Computed values

hexagonal Mg3Ga intermetallic in No. 187
functional: r2SCAN meta-GGA
remark: doubtful
DOS near EF (about ±0.4 eV): 0.402 states/eV per atom

tetragonal Ba8Sb5Te in No. 82, Te_Sb⁰ (site 1 of 2), 28-atom cell
functional: r²SCAN+SOC
remark: doubtful: the average over energy may be far from the value at the Fermi level itself, and can even change the other way
DOS near EF (about ±0.4 eV): 0.514 states/eV per atom

Sc4GeTe4 in C2/m
functional: r²SCAN+SOC
DOS near EF (about ±0.4 eV): 0.133 states/eV per atom

Pd2Ag5 in C2/m
functional: r²SCAN+rVV10+SOC
DOS near EF (about ±0.4 eV): 0.266 states/eV per atom

trigonal GaInPSb in No. 156, Sn_In, 25% Sn
functional: DFT-LDA
DOS near EF (about ±0.4 eV): 0.256 states/eV per atom

hexagonal aluminum diboride in No. 191, Ti_Al, 1 in 24
functional: HSE06 hybrid DFT
DOS near EF (about ±0.4 eV): 0.100 states/eV per atom

trigonal dizirconium carbide in No. 164, V_Zr⁰, 27-atom cell
functional: r²SCAN+SOC
DOS near EF (about ±0.4 eV): 0.742 states/eV per atom

Ti2WAgAl8 in P4mm, Ge substituting for Al (next to 8 Al and 4 W), 1 in 16
functional: DFT (PBEsol)
DOS near EF (about ±0.4 eV): 0.556 states/eV per atom
maximum local spin moment: 0.019 μB

LaFe2Si in R3m
functional: DFT (PBEsol)
DOS near EF (about ±0.4 eV): 0.906 states/eV per atom
DOS spin polarization near EF: 6.79 %
maximum local spin moment: 1.081 μB

tetragonal lanthanum palladium gallium nitride (LaPdGaN) in No. 129
functional: HSE06 hybrid DFT
DOS near EF (about ±0.4 eV): 0.279 states/eV per atom

HfZrAsP in P-3m1, neutral Hf vacancy, 32-atom cell
functional: MS-PBEl
DOS near EF (about ±0.4 eV): 0.353 states/eV per atom

B2 MnPd in Pm-3m, Sn substituting for Pd, 1 in 16
functional: r2SCAN meta-GGA
remark: not the ground state
DOS near EF (about ±0.4 eV): 0.415 states/eV per atom
DOS spin polarization near EF: -27.74 %
total spin moment per cell: 72.4 μB
maximum local spin moment: 4.266 μB